First-principles data

* AlOs in Pm-3m, cubic, interstitial fluorine, ground-state configuration, F adjacent to 2 Al and 2 Os: r²SCAN (remark: rough, from a coarse k-mesh) trace of the relaxation volume tensor 14.7 Å3
* Si4O5N2 (amorphous), one Cl2 molecule, at rest in the lowest-energy site of one cell, centered 3.03 Å from the nearest atom of the pristine glass, shortest contact Cl–O 2.96 Å: r2SCAN+rVV10 (remark: a learned potential made the glass; for the intact gas, which may also react with the glass) highest harmonic vibrational wavenumber of the guest in the rigid glass 540 cm-1, 2nd highest harmonic normal-mode frequency of the gas species with the glass network fixed 150 cm-1, rigid-host harmonic frequency ω of guest mode 3 (in descending order of frequency) 100 cm-1, 4th highest harmonic frequency of the guest (host atoms fixed) 90 cm-1, 5th highest harmonic frequency of the guest (host atoms fixed) 70 cm-1, 6th highest harmonic frequency of the guest (host atoms fixed) 50 cm-1
* CH2CHCHCH2 adsorbed on Ru(10-11): optB88-vdW//rev-vdW-DF2 (remark: the same calculation in rev-vdW-DF2 missed its lab check) chemisorption or physisorption energy (negative if bound) -2.52 eV, formation energy w.r.t. CH4(g) + H2(g) 2.18 eV
* 4H-SiC(0001), with one H on each top Si atom, reaction Si-H* + HfCl4 → Si-HfCl3* + HCl, 0.98 nm² cell: rev-vdW-DF2//r2SCAN+rVV10 (remark: not checked against measurements; on the hexagonally stacked one of this polytype's two terraces) E(adsorbed products) − E(separated reactants) 1.92 eV, energy of the separated products relative to the separated reactants 2.11 eV, E_des of the gaseous product 0.19 eV
* monoclinic Ga2O3, defect pair of an oxygen interstitial and an oxygen interstitial, charge +1, spin 1/2, about C1 symmetry, nucleus: O with 1 O at 1.31 Å and 1 Ga at 2.02 Å, part of the defect and with the most spin: HSE06 (remark: this charge is never the stable one) ¹⁷O principal hyperfine coupling constant (smallest in magnitude) 45.5 MHz, ¹⁷O A-tensor eigenvalue of intermediate magnitude 48.9 MHz, principal component of A(¹⁷O) with the largest absolute value -238 MHz, core spin-polarisation contribution to A_iso(¹⁷O) 78.7 MHz
* Si, substitutional palladium, ground-state structure at each charge state q: HSE06 elastic dipole P at charge +2, Fermi level at the valence band maximum, with Pij = P δij (positive for expansion of the host) -0.2 eV
* fluorinated rutile TiO2(110), with 5.2 terminal F and 5.2 bridging F per nm², etch step *TiF2 + HCl(g) → *TiF2-Cl + H (on 1 O) (HCl splitting its H-Cl bond), at a site where one Ti atom starts bonded to O at 1.86, O at 1.90, O at 1.90, O at 2.02, F at 1.97, F at 1.97 Å, 1.15 nm² cell: r2SCAN+rVV10 (remark: not checked against measurements; a lower path may exist; a surface atom is also pulled from its site; sensitive to the slab's thickness; the surface is metastable, as it has a lower form) forward activation barrier starting from the adsorbed reactant 1.35 eV, apparent activation barrier relative to the separated reactants 1.13 eV, activation energy of the reverse reaction 0.38 eV, overall activation barrier (maximum energy increase from any state to a subsequent one) 1.35 eV
* amorphous InGaZnO4 generated with a cooling rate of 270 K/ps, O atom (neighbours Zn at 1.91 Å (which has 3 O), Zn at 1.93 Å (4 O), Zn at 2.07 Å (4 O), In at 2.24 Å (5 O); 2.67 Å from the defect) at an O vacancy (charge +1; the missing O was bonded to 2 In, 1 Ga and 1 Zn; nearest metals Ga at 1.9 Å, Zn at 2.0 Å, In at 2.2 Å, In at 2.3 Å and In at 3.7 Å): r²SCAN (remark: a learned potential made the glass; it may ionize in a larger cell; this form is never the stable one in HSE06) spin-up minus spin-down s-electron count in the atomic PAW sphere 0.007 electrons, on-site p spin magnetisation within the PAW radius 0.023 electrons